{"compound": "ferroelectric LiNbO3", "system": "copper atom occupying a lithium lattice site (Cu_Li), sublattice concentration 1/8", "method": "r2SCAN meta-GGA", "lattice constant a [Å]": 5.151, "lattice constant c [Å]": 13.92, "change in volume per atom [%]": 0.800}
{"compound": "Pd2P", "space_group": "Fm-3m", "system": "zinc atom occupying a palladium lattice site (Zn_Pd), sublattice concentration 1/16", "method": "r2SCAN+SOC", "remark": "doubtful", "substitution energy [eV]": 0.5}
{"compound": "HfZr3S4Se4", "space_group": "P3", "system": "phosphorus atom occupying a sulfur lattice site (P_S) (next to 1 Hf and 2 Zr), sublattice concentration 1/12", "method": "DFT (PBEsol)", "remark": "doubtful: it includes the strain energy of another functional's geometry", "substitution energy [eV]": 2.2}
{"compound": "Sc4InBiN2(11-20) slab", "space_group": "P-6m2", "system": "4.9 Å thick film", "method": "r2SCAN meta-GGA", "density of states within about 0.2 eV of the Fermi level [states/eV per atom]": 0.842}
{"compound": "PoGa2Se4", "space_group": "I4/m", "method": "r2SCAN meta-GGA", "volume [Å³/atom]": 28}
{"compound": "ScBi2InO6", "space_group": "R3", "system": "cadmium atom occupying a bismuth lattice site (Cd_Bi) (site 2 of 2), sublattice concentration 1/8", "method": "DFT (PBEsol)", "substitution energy [eV]": 1.6}
{"compound": "HfPdNiAl", "space_group": "P-6m2", "system": "neutral aluminum on the palladium site (Al_Pd), 32-atom host supercell", "method": "optB88-vdW", "density of states within about 0.4 eV of the Fermi level [states/eV per atom]": 0.529}
{"compound": "Fe2Rh2Pt5", "space_group": "Fmmm", "method": "DFT (PBEsol)", "density of states within about 0.2 eV of the Fermi level [states/eV per atom]": 1.107, "spin polarisation near the Fermi level [%]": -1.02, "largest spin moment on one atom [μB]": 3.019}
{"compound": "VRuGa", "space_group": "I4mm", "system": "tungsten atom occupying a vanadium lattice site (W_V), sublattice concentration 1/9", "method": "r2SCAN meta-GGA", "density of states within about 0.4 eV of the Fermi level [states/eV per atom]": 0.567}
{"compound": "ScCrS3", "space_group": "R-3", "system": "neutral scandium on the chromium site (Sc_Cr), 30-atom host supercell", "method": "r2SCAN+rVV10", "net spin moment of the cell [μB]": 15, "largest spin moment on one atom [μB]": 2.843}
{"compound": "ZrSn3S8", "space_group": "P3m1", "method": "DFT-LDA", "remark": "doubtful: it includes the strain energy of another functional's geometry", "formation energy [eV/atom]": -0.8}
{"compound": "Hf4RuZn3", "space_group": "P4/mmm", "method": "r2SCAN meta-GGA", "lattice constant a [Å]": 3.253, "lattice constant c [Å]": 13.19, "density [g/cm³]": 12.03, "mean distance to the nearest neighbour [Å]": 2.820, "shortest distance between two atoms [Å]": 2.804}